DFT results

According to r2SCAN, an O atom (neighbours Zn at 2.00 Å (which has 4 O), Zn at 2.02 Å (4 O), Zn at 2.08 Å (4 O), In at 2.15 Å (5 O); 2.62 Å from the defect) at interstitial H (charge -1; as H on metal; nearest metals Zn at 1.8 Å, In at 1.9 Å, Zn at 2.7 Å, Ga at 2.7 Å and In at 2.8 Å) in low-density a-InGaZnO4 (ρ = 5.24 g/cm³) (remark: such values missed their lab check; a learned potential made the glass; usually not the lowest form at this charge; includes a lasting rearrangement of the glass) has a quadrupole coupling C_Q of ¹⁷O of -1.31 MHz and a field-gradient asymmetry η of 0.57.